| crystal | symmetry | system | method | remark | result |
|---|---|---|---|---|---|
| PtZn3(100) surface | I4/mmm | 9.3 Å thick film | r²SCAN+SOC | - | density of states within about 0.2 eV of the Fermi level 0.275 states/eV per atom |
| CoI3 | C2/m | - | r²SCAN+rVV10 | - | mean spacing of the layers 6.476 Å |
| Sn2CN2O | Pccn | chlorine dopant on an oxygen site, substituted fraction x = 1/8 | r²SCAN+rVV10 | doubtful: it includes the strain energy of another functional's geometry | substitution energy 3.25 eV |
| Li2MgTiO4 | I-4m2 | neutral lithium self-interstitial, 40 atoms/cell | DFT (LDA) | doubtful | net spin moment of the cell 0.029 μB; largest spin moment on one atom 0.006 μB |
| C49-TiSi2(110) surface | - | 13.6 Å thick film | PET-OMat-S (machine-learned potential) | - | surface energy 1.81 J/m² |
| ScPd7Ge2 | - | (100) surface slab, film thickness ~8 Å, plane indexed on the ordered lattice, Cu replacing the outermost Pd atoms | DFT (r2SCAN) | doubtful: the cells may differ in a second way, such as a distortion that only some of them made, so their differences needn't come from the stated change | density of states within about 0.2 eV of the Fermi level 0.413 states/eV per atom |
| Ti2PtSi2(100) surface | P4/mbm | 9.3 Å thick film | DFT (PBEsol) | - | surface energy 2.28 J/m² |
| MnPbTeO6 | P312 | fluorine dopant on an oxygen site, with 16.7% fluorine | PBEsol+DMFT | not the ground state | largest lasting moment of a d shell in the paramagnet 3.910 μB; largest instantaneous moment of a d shell 3.990 μB |
| Cd5ZnS2Te4 | P1 | neutral oxygen interstitial, 24-atom cell, chemical potentials of the pure elements | BEEF-vdW | doubtful: it includes the strain energy of another functional's geometry | defect formation energy -0.47 eV |
| BaWO4 | C2/c | cadmium dopant on a tungsten site, substituted fraction x = 1/4 | DFT (PBEsol) | - | substitution energy 12.83 eV |
| Sr2PdAg | P4/mmm | (110) surface, 5.3 Å film | HISS | - | work function 2.28 eV |
| HfPd3Te7Se | P3m1 | platinum dopant on a palladium site (site 3 of 3), substituted fraction x = 1/9 | DFT (r2SCAN) | doubtful: it includes the strain energy of another functional's geometry | substitution energy -0.32 eV |
| Mg2TaAlB8 | P6/mmm | neutral magnesium-on-aluminum antisite, 48-atom cell, chemical potentials of the pure elements | SCAN | doubtful: it includes the strain energy of another functional's geometry | defect formation energy -0.05 eV |
| Rb2NaMnF6 | I4/mmm | zinc dopant on a manganese site, substituted fraction x = 1/4 | DFT (PBEsol) | - | net spin moment of the cell 11 μB; largest spin moment on one atom 3.119 μB |
| cubic Y2O3 | Ia-3 | Sn substituting for Y (site 1 of 2), 1 in 16 | MACE-MPA-0 (machine-learned potential) | - | substitution energy 5.27 eV |
| NiSeS(001) surface | P2_13 | 11.3 Å thick film | hybrid DFT (HSE06) | - | density of states within about 0.2 eV of the Fermi level 0.316 states/eV per atom |
| LaCuS2(100) surface | Pnma | 14.3 Å thick film | HLE16 | - | ionization potential 6.77 eV |
| Pt5Al(10-10) surface | P-62m | 8.3 Å thick film | hybrid DFT (HSE06) | - | computed band gap 0.00 eV |
| Na2Cu3Ge4O12 | P-1 | silicon dopant on a germanium site (5-fold site), substituted fraction x = 1/8 | DFT (r2SCAN) | not the ground state; doubtful: the cells may differ in a second way, such as a distortion that only some of them made, so their differences needn't come from the stated change | lattice constant a 5.458 Å; lattice constant b 6.239 Å; lattice constant c 7.665 Å; mean distance from the doped site to its 5 nearest neighbours 1.920 Å; change in volume per atom -1.208 % |
| Y2C3N6 | C2/m | selenium dopant on a nitrogen site (site 3 of 3), substituted fraction x = 1/18 | DFT (PBEsol) | - | substitution energy 3.87 eV |
| ordered In0.25Ga0.75Sb | R3m | neutral indium vacancy defect (site 2 of 2), 48-atom cell, chemical potentials of the pure elements | SOGGA | doubtful: it includes the strain energy of another functional's geometry | defect formation energy 1.44 eV |
| Fe3Al4 | C2/m | Au substituting for Fe (next to 8 Al and 4 Fe), 11.1% Au | DFT (PBEsol) | - | lattice constant a 10.06 Å; lattice constant b 7.622 Å; lattice constant c 7.727 Å; mean distance from the doped site to its 12 nearest neighbours 2.657 Å; change in volume per atom 3.400 % |
| IrZnGa4 | I4/mcm | - | HISS | - | density of states within about 0.4 eV of the Fermi level 0.331 states/eV per atom |
| HfNi3Zn2 | P-3m1 | (10-10) surface, 3.6 Å film | hybrid DFT (HSE06) | doubtful: it includes the strain energy of another functional's geometry | surface energy 1.77 J/m² |